Task: estimate the AM05 result for the (010) P4N6O surface in Pnnm (3.4 Å slab) (remark: doubtful: it includes the strain energy of another functional's geometry).
Answer: surface formation energy 1.41 J/m^2

Task: estimate the PET-MAD-S 1.6 (machine-learned potential) result for La3Pd2Pt2Ga4 in Immm.
Answer: polycrystalline transverse sound velocity 1.309 km s⁻¹ and θ_D^el 159.0 K

Q: What does r2SCAN+rVV10 give for a 2D form of Sb6STe8 in Cm (thickness of 2 layers) (remark: doubtful)?
A: The conduction band minimum below the vacuum level is 4.54 eV.

Q: What does MS-B86bl give for Mn substituting for Ir in Mg2IrAl3 in R-3m (1 in 8) (remark: doubtful: it includes the strain energy of another functional's geometry)?
A: The substitution energy E_sub is 1.44 eV.

Task: estimate the HSE06 hybrid DFT result for the (100) surface of SrMgZnGa2 in I-4m2 (6.5 Å film).
Answer: electronic DOS in a window of about ±0.2 eV centered on the Fermi energy 0.490 states/eV per atom

Task: estimate the r2SCAN meta-GGA result for a neutral scandium-on-tellurium antisite (ScTe) in Sc10Ge3Te3 in P-62m (32-site supercell).
Answer: largest host-atom relaxation distance 0.235 Å

Q: What does r2SCAN+SOC give for a substitutional bismuth impurity at the sulfur site (BiS) in a sheet of tantalum(IV) sulfide (TaS2) (1 in every 24 substituted)?
A: The electronic DOS in a window of about ±0.4 eV centered on the Fermi energy is 0.325 states/eV per atom.

Q: What does GGA-PBEsol give for MgSc4C2S in P-6m2?
A: The electronic DOS in a window of about ±0.2 eV centered on the Fermi energy is 0.537 states/eV per atom.

Task: estimate the GGA-PBEsol result for Li substituting for Au (next to 5 Au, 4 Ca and 1 Sc) in CaScAu4 in P4/mmm (1 in 16).
Answer: electronic DOS in a window of about ±0.4 eV centered on the Fermi energy 0.465 states/eV per atom

Q: What does GGA-PBEsol give for a (110) surface slab of MgY2Ag (ca. 10 Å thick, outermost silver exchanged for copper)?
A: The electronic DOS in a window of about ±0.2 eV centered on the Fermi energy is 1.086 states/eV per atom.

Task: estimate the HSE06 hybrid DFT result for Nb substituting for Ta (next to 2 Ir and 6 W) in Ta4W3Ir in Pmmm (1 in 16).
Answer: electronic DOS in a window of about ±0.4 eV centered on the Fermi energy 0.409 states/eV per atom

Task: estimate the GGA-PBEsol result for the (100) Ni3Fe surface in P4/nmm (3.7 Å slab).
Answer: magnetic moment per atom 1.27 Bohr magnetons per atom